DFT results

| Crystal | Space group | Method | Computed bandgap [eV] |
|---|---|---|---|
| CoNi6Rh | P4/mmm | r²SCAN | 0.00 |
| ordered Rb₀.₅Li₀.₅AgBr₂ | I222 | HSE06 | 2.51 |
| YAu₆Si₂ | P4/mmm | r²SCAN | 0.00 |
| Na₄OsN₃ | Cc | HSE06 | 1.75 |